Computed values

optB88-vdW//rev-vdW-DF2 gives Rh(cod)Cp adsorbed on Rh(111) precovered with 7.6 CO per nm² (1.57 nm² cell, cod: 1,5-cyclooctadiene) (remark: the same calculation in rev-vdW-DF2 missed its lab check on clean surfaces) a formation energy (against Rh(cod)Cp(g)) of -2.47 eV and a change in adsorption energy from the clean surface (positive if weaker) of -0.97 eV. LAK on r²SCAN geometries gives an O atom (bonded to 1 In and 3 Zn at 1.95 to 2.26 Å) in amorphous ternary oxide containing indium and zinc in a mole ratio of 1 to 2 (defect-free, melt-quenched sample 7) (remark: such values missed their lab check; a learned potential made the glass; the sign means little, as η is near 1) a quadrupole coupling C_Q of ¹⁷O of -2.65 MHz. LC-ωPBE-D3(BJ)/SMD//B3LYP-D4 predicts that Hf–O bond cleavage in Hf(OH)F2-OHf(OH)3 (a cluster model of HfO2) by HF together with H3O⁺ in aqueous solution (microsolvated by 3 additional H2O, c(preassociated etchant) = 1 mol/L, entering ligand first adds to the metal center) (remark: this method missed its lab check; the metal has fewer neighbors than in many solids, so may react far more easily than its film; the metal may hold too few waters; ωB97M-V's barriers on metals are below measured ones; forms with a further bridge, which can be much lower, were left out) has a Gibbs energy barrier at 25 °C (largest rise from the reactants or any minimum reached first) of 61.5 kJ/mol and a log10 of the Eyring rate per bond in s⁻¹ (25 °C, 1 mol/L of preassociated etchant) of 2.0. HSE06 ΔSCF gives a Si atom (bonded to 1 O at 1.82 Å and 3 C at 1.85 to 1.86 Å; 1.9 Å from the defect's centre; 2.3 Å into the 4H-SiC from the interface) at a C vacancy (charge 0; 2.2 Å into the 4H-SiC from the interface) in a stack of SiO2/4H-SiC(11-20) interface (remark: atoms' shifts narrowly missed their lab check; one small model of the interface; atoms move off their sites; the frozen core made Si's shifts 12% too large in test molecules) a core-level Si 2p binding-energy shift (relative to the mean line inside the 4H-SiC without the defect) of 1.11 eV. LAK on r²SCAN geometries gives an O atom (bonded to 4 In; 2.87 Å from the defect) at interstitial H (charge +1; as a hydroxyl; nearest metals In at 2.7 Å, In at 2.7 Å, In at 2.8 Å, In at 2.9 Å and In at 3.0 Å) in amorphous In-Ga oxide (In:Ga = 3:1) (remark: such values missed their lab check; a learned potential made the glass; includes a lasting rearrangement of the glass) a quadrupole coupling C_Q of ¹⁷O of -2.93 MHz. hybrid DFT (HSE06) gives an As dangling bond (backed by two Ga and one As) with O in place of the As near the interface of Al2O3 on As-terminated GaAs(001) (1.2 Å deep in GaAs, measured from interface 2, its As-terminated (001) bottom face adjoining Al2O3) (remark: one site in one model) a net spin moment (charge state -1) of 1 μB, a length of the O atom's shortest bond, to Ga (charge state -1) of 1.827 Å, an intrinsic atomic orbital (IAO) charge of the O atom (charge state -1) of -0.80 e and a largest Hirshfeld spin of one atom, on As (charge state -1) of 0.67 μB. transition-state theory with Eckart tunneling on ωB97M-V//ωB97X-D3(BJ) gives the CpRu(CO)2Et + BCl3 → CpRu(CO)2Cl + BCl2CH2CH3 exchange in the gas phase (remark: not checked against measurements) a log10 of the reaction probability per collision (100 °C, high-pressure limit) of -10.4, a log10 of the reaction probability per collision (200 °C, high-pressure limit) of -9.5, a log10 of the reaction probability per collision (300 °C, high-pressure limit) of -8.9 and a log10 of the reaction probability per collision (400 °C, high-pressure limit) of -8.5. harmonic transition-state theory on r²SCAN+rVV10//rev-vdW-DF2 predicts that zinc-assisted abstraction MoCl5* + Zn* → MoCl4* + ZnCl* on Mo(110) precovered with 14.3 Zn per nm² (lateral cell area: 1.12 nm²) (remark: the same calculation in rev-vdW-DF2 missed its lab check on clean surfaces' barriers; close to its periodic image, so may depend on the cell's size; the path may rise further; only an estimate, as no saddle converged; may be too fast, as any rise to the separated fragments isn't counted) has a log10 of the forward rate constant in s⁻¹ (200 °C, per site at unit coverages) of 8.5, a log10 of the forward rate constant in s⁻¹ (300 °C, per site at unit coverages) of 9.1 and a log10 of the forward rate constant in s⁻¹ (400 °C, per site at unit coverages) of 9.5.